DFT results

compound, space group, case, method, remark, result
ZnInGaO4, R3m, interstitial F, DD-RSH-CAM, a lower state may be missing; the host's gap may be too wide; this method missed its lab check, transition level ε(1+/0) measured from the VBM 1.86 eV; transition level ε(1+/0) measured down from the CBM 2.60 eV; transition level ε(0/1-) measured from the VBM 2.29 eV; transition level ε(0/1-) measured down from the CBM 2.17 eV
"silanol-terminated SiO2 (α-cristobalite, (101) face) with 4.9 single ≡Si–OH sites per nm²", -, "surface O atom (bonded to Si, and to N of the adsorbate; 0.1 Å below the adsorbate-free surface's top heavy atom) beside reacted NH (turned into NH2 (with H from the slab, on O)), 0.61 nm⁻² coverage", r2SCAN ΔSCF on r2SCAN+rVV10 geometries, "its lab check passed, but had no case like this; other products may be lower", "O 1s core-level binding energy (CLBE, from the surface's pre-adsorption vacuum level, aligned to one measured peak) 538.79 eV; ΔBE(O 1s) vs. the substrate peak 0.82 eV; O 1s core-level shift excluding final-state screening, relative to the same line of the substrate 0.74 eV; ΔBE_final(O 1s) vs. substrate peak 0.08 eV"